DFT results

Task: estimate the rev-vdW-DF2 result for Mo(NH3)Br2 adsorbed on Mo/N-terminated β-Mo2N(001) (remark: some starts fell apart, so it may be short-lived).
Answer: sum of net atomic Bader charges over the adsorbate -0.36 e, ΔΦ upon adsorption (1 adsorbate per 1.08 nm²) -0.74 eV and highest harmonic wavenumber of the adsorbate 3449 cm^-1

Q: What does rev-vdW-DF2 give for surface-adsorbed cyclo-CH(SiH)CHCHCHCH on Si-terminated, (10-11)-oriented hexagonal MoSi<sub>2</sub>?
A: The sum of net atomic Bader charges over the adsorbate is -1.17 e, the ΔΦ upon adsorption (1 adsorbate per 1.07 nm²) is -0.61 eV and the highest harmonic wavenumber of the adsorbate is 3109 cm^-1.

Task: estimate the r²SCAN+rVV10 result for HfCp(NMe2)3 adsorbed on bare Cu(111) (intact molecule, surface coverage 0.67 nm^-2).
Answer: adsorbate charge state from Bader charge analysis (net charge, electron gain negative) 0.09 e and change in surface work function due to the adsorbate -1.56 eV

Task: estimate the r²SCAN+rVV10 result for VCp2 adsorbed on hydroxylated α-Al2O3(0001), with 15.3 bridging OH per nm² (intact molecule, surface coverage 0.73 nm^-2).
Answer: adsorbate charge state from Bader charge analysis (net charge, electron gain negative) 0.00 e, E<sub>vac</sub>(after adsorption) − E<sub>vac</sub>(before adsorption) 0.09 eV and absolute Hirshfeld spin moment of the adsorbate 3.02 μB

Q: What does r²SCAN+rVV10 give for MoOCl<sub>4</sub>(ads) on clean Co(0001) (intact molecule, surface coverage 1.19 nm^-2) (remark: at best metastable, as a reacted form is lower in r2SCAN+rVV10)?
A: The adsorbate charge state from Bader charge analysis (net charge, electron gain negative) is -1.67 e, the change in surface work function due to the adsorbate is 0.39 eV and the absolute Hirshfeld spin moment of the adsorbate is 1.47 μB.

Task: estimate the r²SCAN+rVV10 result for GeCl<sub>4</sub>/H/Si<sub>0.5</sub>Ge<sub>0.5</sub>(100)-(2×1) with 1 ML H, i.e. one H per surface dimer atom (intact molecule, surface coverage 0.82 nm^-2) (remark: one random arrangement of the alloy; at best metastable, as a reacted form is lower in r2SCAN+rVV10).
Answer: adsorbate charge state from Bader charge analysis (net charge, electron gain negative) -0.03 e and E<sub>vac</sub>(after adsorption) − E<sub>vac</sub>(before adsorption) -0.01 eV

Q: What does rev-vdW-DF2 give for N<sub>2</sub> adsorbed on the Si-terminated CoSi<sub>2</sub>(111) surface precovered with 16.1 Si atoms/nm² (slab area 1.12 × 10⁻¹⁴ cm² per cell)?
A: The sum of net atomic Bader charges over the adsorbate is -0.03 e, the ΔΦ (after minus before adsorption) is -0.02 eV and the highest harmonic wavenumber of the adsorbate is 2342 cm^-1.

Q: What does r²SCAN+rVV10 give for Ta(NMe2)5 adsorbed on hydroxylated anatase TiO2(001), with 4.7 terminal OH per nm² (intact molecule, surface coverage 0.78 nm^-2) (remark: the gap nearly closes, so it's sensitive to the cell and method; the real surface's reconstruction is left out; at best metastable, as a reacted form is lower in r2SCAN+rVV10)?
A: The adsorbate charge state from Bader charge analysis (net charge, electron gain negative) is 0.11 e and the E<sub>vac</sub>(after adsorption) − E<sub>vac</sub>(before adsorption) is -0.52 eV.

Task: estimate the rev-vdW-DF2 result for Mo(CH<sub>2</sub>CHCH<sub>2</sub>) on Mo(321).
Answer: sum of net atomic Bader charges over the adsorbate -0.78 e, ΔΦ upon adsorption (1 adsorbate per 1.11 nm²) -0.39 eV and highest harmonic wavenumber of the adsorbate 3065 cm^-1

Task: estimate the r²SCAN+rVV10 result for AlMe3 adsorbed on amorphous HfO2 with 6.7 F per nm² (intact molecule, surface coverage 0.84 nm^-2) (remark: one small patch, and a learned potential made the glass; the surface is metastable, as it has a lower form).
Answer: adsorbate charge state from Bader charge analysis (net charge, electron gain negative) 0.13 e and E<sub>vac</sub>(after adsorption) − E<sub>vac</sub>(before adsorption) 0.05 eV

Q: What does r²SCAN+rVV10 give for CH<sub>2</sub> adsorbate on the (101) surface of α-cristobalite SiO<sub>2</sub> with a single silanol coverage of 4.9 per nm² (intact molecule, surface coverage 0.61 nm^-2) (remark: at best metastable, as a reacted form is lower in r2SCAN+rVV10)?
A: The adsorbate charge state from Bader charge analysis (net charge, electron gain negative) is -0.15 e, the E<sub>vac</sub>(after adsorption) − E<sub>vac</sub>(before adsorption) is -0.16 eV and the absolute Hirshfeld spin moment of the adsorbate is 0.00 μB.

Q: What does r²SCAN+rVV10 give for adsorbed H atom on the bare (111) surface of platinum (θ = 0.94 nm⁻²) (remark: the program warned about an electronic state)?
A: The adsorbate charge state from Bader charge analysis (net charge, electron gain negative) is -0.06 e, the change in surface work function due to the adsorbate is -0.03 eV and the absolute Hirshfeld spin moment of the adsorbate is 0.00 μB.

Task: estimate the rev-vdW-DF2 result for NH adsorbed on Hf/N-terminated HfN(100) (remark: the program warned about an electronic state).
Answer: sum of net atomic Bader charges over the adsorbate -1.04 e, ΔΦ upon adsorption (1 adsorbate per 1.03 nm²) 0.46 eV and highest harmonic wavenumber of the adsorbate 3505 cm^-1

Q: What does r²SCAN+rVV10 give for ZnMe2 adsorbed on bare RuAl(110) (intact molecule, surface coverage 1.00 nm^-2) (remark: at best metastable, as a reacted form is lower in r2SCAN+rVV10)?
A: The adsorbate charge state from Bader charge analysis (net charge, electron gain negative) is -0.10 e and the change in surface work function due to the adsorbate is -0.43 eV.

Q: What does r²SCAN+rVV10 give for SiH<sub>2</sub>Cl<sub>2</sub> on the bare (001) surface of TiSi<sub>2</sub> in the C54 structure (intact molecule, surface coverage 0.64 nm^-2) (remark: the thin slab distorts; the surface is metastable, as it has a lower form; at best metastable, as a reacted form is lower in r2SCAN+rVV10)?
A: The adsorbate charge state from Bader charge analysis (net charge, electron gain negative) is -0.85 e and the change in surface work function due to the adsorbate is 0.74 eV.

Q: What does r²SCAN+rVV10 give for acetylacetone (enol) adsorbed on bare Al(111) (coverage 0.91 per nm², intact) (remark: some Bader basins are ill defined)?
A: The adsorbate charge state from Bader charge analysis (net charge, electron gain negative) is -1.68 e.